DFT results

## Ru(10-10) (clean surface), reaction HfCl4 → HfCl3* + Cl*, 0.92 nm² cell, gas at 10 Pa
transition-state theory on rev-vdW-DF2//r²SCAN+rVV10 results
remark: this method missed its lab check on sticking probabilities; its electronic state is in doubt; r2SCAN+rVV10's magnetism here may be an artefact; the product can fall back, so it assumes a further step that takes 1 s
log10 of the net rate per site in s⁻¹, ignoring competing reactions (150 °C): -1.2
log10 of the net rate per site in s⁻¹, ignoring competing reactions (250 °C): -0.8
log10 of the net rate per site in s⁻¹, ignoring competing reactions (350 °C): -0.6
log10 of the net rate per site in s⁻¹, ignoring competing reactions (450 °C): -0.4

## the gas-phase reaction SiH3(OiPr) → SiH2 + iPrOH
transition-state theory on ωB97M-V//PBE0-D3(BJ) results
remark: not checked against measurements
log10 of the high-pressure rate constant in s⁻¹ (200 °C): -21.7
log10 of the high-pressure rate constant in s⁻¹ (300 °C): -15.5
log10 of the high-pressure rate constant in s⁻¹ (400 °C): -11.2

## CH₃C(CH₂)N(a) → CH₃C(CH)N(a) + H(a) on the Mo(321) facet
rev-vdW-DF2 results
remark: this method missed its lab check
activation barrier from the adsorbed reactant: 0.48 eV

## Ga₂O₃ in the amorphous phase, O atom (neighbours Ga at 1.90 Å (which has 5 O), Ga at 2.00 Å (5 O), Ga at 2.09 Å (5 O), Ga at 2.16 Å (4 O); 2.52 Å from the defect) at an O vacancy holding one H (charge 0; as H on metal; the missing O was bonded to 3 Ga; nearest metals Ga at 1.9 Å, Ga at 2.0 Å, Ga at 2.4 Å, Ga at 3.4 Å and Ga at 3.6 Å)
r2SCAN results
remark: a learned potential made the glass; it may ionize in a larger cell; this form is never the stable one in HSE06
net s spin on the atom (in its PAW sphere): 0.008 electrons
net p spin on the atom (in its PAW sphere): 0.038 electrons

## 4H-carborundum, Oᵢ-P_Si, in its lowest form at each charge
HSE06 results
remark: not checked against measurements
change in formation energy at a hydrostatic volume change of -1.5% (charge -1, Fermi level at the valence band top): 156 meV
change in formation energy at a hydrostatic volume change of +1.5% (charge -1, Fermi level at the valence band top): -151 meV
change in formation energy at -2% biaxial strain in the (001) plane (charge -1, Fermi level at the valence band top): 264 meV
change in formation energy at +2% biaxial strain in the (001) plane (charge -1, Fermi level at the valence band top): -442 meV
change in formation energy at -1% strain under uniaxial stress along [100] in the most favourable orientation (charge -1, Fermi level at the valence band top): -14 meV
change in formation energy at +1% strain under uniaxial stress along [100] in the most favourable orientation (charge -1, Fermi level at the valence band top): -112 meV

## Cu(111) (clean surface), tricarbonyl(2,3-dimethylbutadiene)ruthenium adsorbed on a full inhibitor layer of aniline (bound by aniline → C6H6N* + ½ H2; 5.4 per nm²), less one molecule per cell,, 1.48 nm² cell
r²SCAN+rVV10 results
shortest distance from the molecule's C to an inhibitor's H: 2.65 Å
height of the precursor's Ru above the undisturbed layer's top heavy atom: 3.6 Å
net Bader charge of the adsorbed molecule: -0.02 e

## Cl-substitutional Bi in freestanding ML BiOCl
rev-vdW-DF2 results
remark: not checked against measurements
formation energy when neutral (from solid Bi and Cl2 gas): 4.21 eV

## diamond cubic Si in Fd-3m, interstitial Y, charge +2, spin 1/2, about C3v symmetry, nucleus: Si with 4 Si at 2.35 to 2.36 Å, 6.11 Å from the atom with the most spin, mean of 6 alike
HSE06 results
net spin on the atom (in its Voronoi cell): 0.007 electrons
net s spin on the atom (in its PAW sphere): 0.001 electrons
net p spin on the atom (in its PAW sphere): 0.001 electrons